First-principles data

Within PBE0-D3(BJ)//ωB97X-D3(BJ), VOCl3 + CO → VCl3 + CO2 (O transfer, gas phase) (remark: the same calculation in ωB97M-V missed its lab check on transition metals' reaction enthalpies) is found to have a heat of reaction ΔH at 298 K of -64.0 kJ mol⁻¹. the Σ29 (423)[11-2] symmetric tilt grain boundary in fcc Cu was studied in PBEsol + Landauer transport (remark: the same calculation in r2SCAN missed its lab check), where its resistance-area product equals 0.249 fΩ m², its mean electron reflectivity equals 22.0 % and its G/A (Landauer) equals 0.8816 ×10¹⁵ S/m². Within one-shot HSE06 on r2SCAN+rVV10 orbitals and geometries, a free-standing (110) film of 6 cation layers cut from tetragonal (P42/nmc) Hf0.5Zr0.5O2 (indexed on a 3.6 × 3.6 × 5.2 Å cell, Hf and Zr in alternate planes, with 1 HF taken up on each face per 26 Å² cell) (remark: not checked against measurements; it may have no barrier to the lower form; sensitive to the arrangement of H; only metastable) is found to have an ionization energy shift with respect to the bare film (referenced to the bulk band edge, average of both faces) of -0.03 eV. A surface Co atom (bonded to 9 Co, and to O of the adsorbate; 0.2 Å above the adsorbate-free surface's top heavy atom) beside intact adsorbed MeOH on adsorbate-free Co (0001) facet (θ = 1.19 nm⁻²) was studied in r2SCAN ΔSCF on r2SCAN+rVV10 geometries (remark: its calibration, in a metal, may not carry over; about the mean of a spin-split line), where its binding energy of the Co 2p3/2 photoemission line (zero at the Fermi level, calibrated using one measured line) equals 778.32 eV.